Calculated properties

Compound & Symmetry & System & Method & Remark & Result \\
\hline
F-doped Σ3 (111)[1-10] coherent twin grain boundary of fcc Rh & - & areal solute density 1.33 atoms/nm² & GGA-PBEsol & the same calculation in r2SCAN missed its lab check & segregation energy from its most stable site in bulk Rh (negative if bound) (most stable site) -0.18 eV \\
bare monoclinic HfO2(-111) & - & ordered monolayer of the thiol C7H8S (R-SH → RS* + H*, R = benzyl, H* on a surface anion), 2.29 molecules per nm², 1 per cell & BEEF-vdW on rev-vdW-DF2 geometries & this kind of calculation missed its lab check; such changes were mostly too negative & change in work function on coating (the step in the vacuum level, with no band bending) -0.51 eV \\
gaseous GeO⁻ & - & doublet, anion of: germanium monoxide & ωB97X-D3(BJ) & - & Ge-O distance 1.677 Å \\
the gas-phase reaction In(iPr)Cl2 → InHCl2 + propene & - & - & transition-state theory on CCSD(T)//PBE0-D3(BJ) & not checked against measurements & log10 of the high-pressure rate constant in s⁻¹ (200 °C) -10.4; log10 of the high-pressure rate constant in s⁻¹ (300 °C) -6.3; log10 of the high-pressure rate constant in s⁻¹ (400 °C) -3.4 \\
gas-phase DEA reaction SnF(OH) + e⁻ → Sn(OH) + F⁻ & - & - & CCSD(T)//ωB97X-D3(BJ) & not checked against measurements & thermochemical threshold energy at 0 K 2.00 eV \\
otherwise unpassivated Si(001)-2×1 surface & - & band of the Si-H stretch of SiH bonded to Ge and two Si (one mode per cell) at the reacting site before the step H* + H* → H2(g) (at the two atoms of one dimer (Si-H and Ge-H)), computational cell 2.4 nm² in area & rev-vdW-DF2 & - & harmonic wavenumber 2092 cm-1 \\
HCOOH on the (101) surface of α-cristobalite SiO2 carrying 4.9 Si–CH3 groups per nm² & - & coverage 0.61 × 10¹⁴ cm⁻², molecular state & RPBE-D3//r2SCAN+rVV10 & not checked against measurements & adsorption energy (negative if bound) -0.44 eV \\
gas-phase negative ion formation via e⁻ + GeF2Br2 → GeFBr2⁻ + F & - & - & ωB97M-V//ωB97X-D3(BJ) & not checked against measurements & thermochemical threshold energy at 0 K 1.16 eV \\
cubic BN & F-43m & As_i center, defect charge +3, concentration 1e20 cm⁻³, carrier-phonon scattering not included & HSE06 (partly with r2SCAN force constants) + T-matrix and Boltzmann transport & the same calculation in r2SCAN missed its lab check on dopants that give free carriers; the defect's scattering is probably a little low & lattice thermal conductivity at 300 K (with only the defect's force-constant change, as if it had no mass) 326 W/(m K) \\
electron-attachment-induced dissociation of gaseous FeI into Fe⁻ and a neutral iodine atom & - & - & PBE0-D3(BJ)//ωB97X-D3(BJ) & not checked against measurements; includes a large, rough spin-orbit shift; a ground state's spin is unsure & thermochemical threshold energy at 0 K 2.19 eV \\
GaN & - & Ir_Ga center, overall spin moment 0 μB when the defect charge is +2, 1 μB when it is +1 & HSE06 + one-dimensional multiphonon theory & from an extrapolated curve; other routes probably dominate; such values missed their lab check badly, and real capture can be far faster & direct multiphonon capture cross-section at 300 K (electron capture at charge +2) 3.8e-20 cm²; direct multiphonon capture cross-section at 150 K (electron capture at charge +2) 1.4e-20 cm²; direct multiphonon capture cross-section at 450 K (electron capture at charge +2) 1.5e-19 cm²; direct multiphonon capture coefficient at 300 K (electron capture at charge +2) 9.8e-13 cm³/s; activation energy of the capture cross-section near 300 K (electron capture at charge +2) 0.07 eV \\
AlHCl2(ads) on W(110) & - & - & r2SCAN+rVV10//rev-vdW-DF2 & the same calculation in rev-vdW-DF2 missed its lab check & adsorption energy (negative if bound) -3.38 eV; formation energy (against Al(s), HCl(g) and H2(g)) -5.06 eV \\
removal of one chlorine atom from an isolated VCl3I molecule to leave VCl2I & - & - & CCSD(T)//ωB97X-D3(BJ) & not checked against measurements; some of this molecule's thresholds have a large triples correction & bond dissociation energy at 0 K 3.28 eV \\
amorphous Ga2O3 (a-Ga2O3) & - & O atom (neighbours Ga at 1.91 Å (which has 5 O), Ga at 1.94 Å (5 O), Ga at 1.96 Å (5 O)), defect-free quenched configuration #4, spectral broadening 1 eV, measured ZnO peak used as the energy calibration standard & r2SCAN with half a core hole & not checked against measurements; a learned potential made the glass & peak cross-section of the O K-edge absorption (1st of 3 peaks) 1.28 Mb; peak cross-section of the O K-edge absorption (2nd of 3 peaks) 0.90 Mb; peak cross-section of the O K-edge absorption (3rd of 3 peaks) 0.81 Mb \\
decomposition of surface-bound SiF to F* and Si* on Si-terminated NbSi2 (10-12) & - & - & harmonic transition-state theory on optB88-vdW//rev-vdW-DF2 & the same calculation in rev-vdW-DF2 missed its lab check on barriers; the surface itself rearranges & log10 of the forward rate constant in s⁻¹ (200 °C) -0.2; log10 of the forward rate constant in s⁻¹ (300 °C) 2.0; log10 of the forward rate constant in s⁻¹ (400 °C) 3.6; log10 of the backward rate constant in s⁻¹ (300 °C, per site at unit coverages) 4.0 \\
gaseous Co(O2CH)2⁺ & - & cation of: bis(formato)cobalt & ωB97M-V//ωB97X-D3(BJ) & - & ground-state spin multiplicity 3 \\